[DFT (r2SCAN)] Ru2Ga3 (I4/mmm): formation energy = -0.34 eV per atom